Within DFT-HSE06, the F_O-N_O associate in HfZrO4 (hafnium zirconate) [Pc, #7] (polar orthorhombic phase, Hf and Zr in alternate (001) planes, charge +1, spin 1/2, on the O site with 1 Hf and 2 Zr at a mean 2.11 Å and the O site with 2 Hf and 1 Zr at a mean 2.11 Å, about C1 symmetry, nucleus: Hf with 5 O at 2.04 to 2.20 Å, 1 N at 2.17 Å and 1 F at 2.31 Å, 2.17 Å from the atom with the most spin) (remark: this charge is never the stable one; the isotropic part lacks core polarization) is found to have an A_iso(¹⁷⁷Hf) of -17.5 MHz and a ¹⁷⁷Hf dipolar HFC A_dip (A∥ = A_iso + 2A_dip) of -0.74 MHz.